Calculated properties

Crystal, Symmetry, System, Functional, Remark, Result
Nb₃S₄, P6₃/m, -, DFT (r2SCAN), doubtful, density of states within about 0.4 eV of the Fermi level 0.352 states/eV per atom
WMoTe4, Pmmn, +0.75% uniaxial strain along [001], DFT (PBE), doubtful, hole mass (harmonic mean over directions) 1.404 m_e